1. amorphous SiO2 with 4.1×10¹⁴ OH/cm², bis(tert-butylimido)bis(dimethylamido)molybdenum adsorbed, in-plane cell area 1.45 nm²: r2SCAN+rVV10 (remark: not checked against measurements; one patch of a glass that a learned potential made; the slab has a lower form) adsorption energy for molecular (undissociated) adsorption, negative if favorable -1.36 eV
2. amorphous Si3N4 with surface densities of 4.3 NH2 and 4.3 NH per nm², octylphosphonic acid adsorbed, in-plane cell area 2.33 nm²: ωB97M-V//r2SCAN+rVV10 (remark: not checked against measurements; one patch of a glass that a learned potential made; the slab has a lower form) adsorption energy for molecular (undissociated) adsorption, negative if favorable -1.81 eV